TiNiSi4 (P4/mmm) was studied in GGA-PBEsol, where its elastic stiffness constant C33 equals 271.2 GPa, its elastic stiffness constant C44 equals 123.2 GPa, its directionally averaged bare plasma frequency equals 4.069 eV, its Drude ħω_p (ab-plane component) equals 3.930 eV, its Drude plasma frequency for light polarized along c equals 4.334 eV and its ρ_0λ averaged over transport directions equals 15.93 10⁻¹⁶ Ω m². La₂Ir₃Ge (#166) was studied in GGA-PBEsol, where its elastic stiffness constant C33 equals 281.6 GPa, its elastic stiffness constant C44 equals 9.16 GPa and its Hill-averaged Poisson ratio equals 0.397. Pt₂NiAl₃ (#160) was studied in GGA-PBEsol, where its elastic stiffness constant C33 equals 203.2 GPa, its elastic stiffness constant C44 equals 26.25 GPa, its Hill-averaged Poisson ratio equals 0.434, its v_L (polycrystal) equals 4.395 km s⁻¹, its aggregate shear-wave velocity V_S equals 1.503 km s⁻¹ and its Debye temperature derived from elastic moduli equals 200.6 K. Within GGA-PBEsol, Ru2CoAl3 (P4/mmm) is found to have an elastic stiffness constant C33 of 339.4 GPa, an elastic stiffness constant C44 of 133.1 GPa, a Hill-averaged Poisson ratio of 0.266, a v_L (polycrystal) of 6.952 km s⁻¹, an aggregate shear-wave velocity V_S of 3.927 km s⁻¹ and a Debye temperature derived from elastic moduli of 558.8 K. Within HSE, BaPd₃Ga₂ (#191) is found to have an elastic stiffness constant C33 of 177.9 GPa, an elastic stiffness constant C44 of 39.79 GPa, a Hill-averaged Poisson ratio of 0.321, a v_L (polycrystal) of 4.128 km s⁻¹, an aggregate shear-wave velocity V_S of 2.119 km s⁻¹ and a Debye temperature derived from elastic moduli of 262.8 K. Na2ThCl6 (P-31m) was studied in rVV10, where its elastic stiffness constant C33 equals 19.31 GPa, its elastic stiffness constant C44 equals 4.32 GPa, its highest Γ-point phonon frequency of the simulation cell equals 281.4 cm^-1 and its Hill-averaged Poisson ratio equals 0.296. Mg₂ZrZn₆ (#191) was studied in GGA-PBEsol, where its elastic stiffness constant C33 equals 110.3 GPa, its elastic stiffness constant C44 equals 28.04 GPa, its Hill-averaged Poisson ratio equals 0.297, its v_L (polycrystal) equals 4.663 km s⁻¹, its aggregate shear-wave velocity V_S equals 2.507 km s⁻¹ and its Debye temperature derived from elastic moduli equals 328.6 K. Within GGA-PBEsol, V₄ZnSnC₂ (#187) is found to have an elastic stiffness constant C33 of 282.3 GPa, an elastic stiffness constant C44 of 105.9 GPa, a Hill-averaged Poisson ratio of 0.242, a v_L (polycrystal) of 6.706 km s⁻¹, an aggregate shear-wave velocity V_S of 3.910 km s⁻¹ and a Debye temperature derived from elastic moduli of 558.4 K. Zn2Ni3Si (R-3m) was studied in GGA-PBEsol, where its elastic stiffness constant C33 equals 326.9 GPa, its elastic stiffness constant C44 equals 78.53 GPa, its Hill-averaged Poisson ratio equals 0.301, its v_L (polycrystal) equals 5.970 km s⁻¹, its aggregate shear-wave velocity V_S equals 3.184 km s⁻¹ and its Debye temperature derived from elastic moduli equals 464.3 K. Within GGA-PBEsol, SrSc2ZrO6 (P-3m1) is found to have an elastic stiffness constant C33 of 253.2 GPa, an elastic stiffness constant C44 of 50.04 GPa, a Hill-averaged Poisson ratio of 0.347, a v_L (polycrystal) of 6.958 km s⁻¹, an aggregate shear-wave velocity V_S of 3.371 km s⁻¹ and a Debye temperature derived from elastic moduli of 474.7 K. RbCaSbCl6 (P312) was studied in GGA-PBEsol, where its elastic stiffness constant C33 equals 11.28 GPa, its elastic stiffness constant C44 equals 5.89 GPa, its Hill-averaged Poisson ratio equals 0.334, its v_L (polycrystal) equals 2.764 km s⁻¹, its aggregate shear-wave velocity V_S equals 1.381 km s⁻¹ and its Debye temperature derived from elastic moduli equals 143.2 K. Within GGA-PBEsol, CGeSi₄ (#156) is found to have an elastic stiffness constant C33 of 250.3 GPa, an elastic stiffness constant C44 of 54.42 GPa, a Hill-averaged Poisson ratio of 0.272, a Vickers hardness (empirical model) of 7.920 GPa, a v_L (polycrystal) of 7.207 km s⁻¹ and an aggregate shear-wave velocity V_S of 4.034 km s⁻¹. Ni₂AgSn₂ (#156) was studied in GGA-PBEsol, where its elastic stiffness constant C33 equals 214.9 GPa, its elastic stiffness constant C44 equals 49.46 GPa, its directionally averaged bare plasma frequency equals 4.903 eV, its Drude ħω_p (ab-plane component) equals 5.410 eV, its Drude plasma frequency for light polarized along c equals 3.685 eV and its ρ_0λ averaged over transport directions equals 14.08 10⁻¹⁶ Ω m². Within GGA-PBEsol, aluminum phosphide (#136) is found to have an elastic stiffness constant C33 of 160.8 GPa, an elastic stiffness constant C44 of 34.25 GPa, a Hill-averaged Poisson ratio of 0.341, a Vickers hardness (empirical model) of 4.252 GPa, a v_L (polycrystal) of 7.214 km s⁻¹ and an aggregate shear-wave velocity V_S of 3.542 km s⁻¹. In experiments on AlP (zincblende, F-43m), the Vickers hardness is 9.4 GPa. Within HSE, Cr₂MoVN₄ (#156) is found to have an elastic stiffness constant C33 of 913.2 GPa, an elastic stiffness constant C44 of 265.9 GPa, a Hill-averaged Poisson ratio of 0.210, a v_L (polycrystal) of 9.835 km s⁻¹, an aggregate shear-wave velocity V_S of 5.959 km s⁻¹ and a Debye temperature derived from elastic moduli of 960.8 K. Within GGA-PBEsol, MgLaZn₂In (#119) is found to have an elastic stiffness constant C33 of 100.5 GPa, an elastic stiffness constant C44 of 46.94 GPa, a directionally averaged bare plasma frequency of 4.323 eV, a Drude ħω_p (ab-plane component) of 4.250 eV, a Drude plasma frequency for light polarized along c of 4.466 eV and a ρ_0λ averaged over transport directions of 15.05 10⁻¹⁶ Ω m². Ba₃Mg₂Cu₂As₄ (#164) was studied in GGA-PBEsol, where its elastic stiffness constant C33 equals 91.38 GPa, its elastic stiffness constant C44 equals 38.21 GPa, its Hill-averaged Poisson ratio equals 0.226, its v_L (polycrystal) equals 4.398 km s⁻¹, its aggregate shear-wave velocity V_S equals 2.616 km s⁻¹ and its Debye temperature derived from elastic moduli equals 294.4 K. Within HSE, Co₂Al₂Si (#164) is found to have an elastic stiffness constant C33 of 318.8 GPa, an elastic stiffness constant C44 of 118.3 GPa, a Hill-averaged Poisson ratio of 0.258, a v_L (polycrystal) of 7.745 km s⁻¹, an aggregate shear-wave velocity V_S of 4.424 km s⁻¹ and a Debye temperature derived from elastic moduli of 630.8 K. Ta₄GeC₂P (#187) was studied in GGA-PBEsol, where its elastic stiffness constant C33 equals 366.2 GPa, its elastic stiffness constant C44 equals 211.1 GPa, its Hill-averaged Poisson ratio equals 0.267, its v_L (polycrystal) equals 5.672 km s⁻¹, its aggregate shear-wave velocity V_S equals 3.198 km s⁻¹ and its Debye temperature derived from elastic moduli equals 443.9 K. Within GFN1-xTB (tight binding), CSi₉ (#82) is found to have an elastic stiffness constant C33 of 156.0 GPa, an elastic stiffness constant C44 of 69.95 GPa, a Hill-averaged Poisson ratio of 0.277, a Vickers hardness (empirical model) of 8.238 GPa, a v_L (polycrystal) of 8.807 km s⁻¹ and an aggregate shear-wave velocity V_S of 4.890 km s⁻¹. TiNi₂B₂ (#139) was studied in GGA-PBEsol, where its elastic stiffness constant C33 equals 472.5 GPa, its elastic stiffness constant C44 equals 168.5 GPa, its directionally averaged bare plasma frequency equals 4.914 eV, its Drude ħω_p (ab-plane component) equals 3.976 eV, its Drude plasma frequency for light polarized along c equals 6.388 eV and its ρ_0λ averaged over transport directions equals 8.771 10⁻¹⁶ Ω m². Within GGA-PBEsol, BaLa (P-6m2) is found to have an elastic stiffness constant C33 of 33.58 GPa, an elastic stiffness constant C44 of 6.79 GPa, a directionally averaged bare plasma frequency of 3.584 eV, a Drude ħω_p (ab-plane component) of 3.536 eV, a Drude plasma frequency for light polarized along c of 3.679 eV and a ρ_0λ averaged over transport directions of 12.55 10⁻¹⁶ Ω m². Within GGA-PBEsol, Ta₂RhNiCu₂Al₂ (#115) is found to have an elastic stiffness constant C33 of 229.2 GPa, an elastic stiffness constant C44 of 96.17 GPa, a Hill-averaged Poisson ratio of 0.381, a v_L (polycrystal) of 5.039 km s⁻¹, an aggregate shear-wave velocity V_S of 2.209 km s⁻¹ and a Debye temperature derived from elastic moduli of 309.6 K. Within GGA-PBEsol, Zr₃Cu₂AuAl₃ (#189) is found to have an elastic stiffness constant C33 of 205.4 GPa, an elastic stiffness constant C44 of 96.96 GPa, a Hill-averaged Poisson ratio of 0.272, a v_L (polycrystal) of 5.617 km s⁻¹, an aggregate shear-wave velocity V_S of 3.145 km s⁻¹ and a Debye temperature derived from elastic moduli of 406.1 K.